crystal  system  functional  eΦ at an adsorbate coverage of 0.9 per nm² [eV]  q_Bader per adsorbate (average, 0.9 nm⁻²) [e]  eΦ at an adsorbate coverage of 2.6 per nm² [eV]  q_Bader per adsorbate (average, 2.6 nm⁻²) [e]  eΦ at an adsorbate coverage of 5.2 per nm² [eV]  q_Bader per adsorbate (average, 5.2 nm⁻²) [e]
an adlayer of atomic H on Rh(100)  1.16 nm² cell  rev-vdW-DF2  5.41  -0.16  5.47  -0.15  5.56  -0.14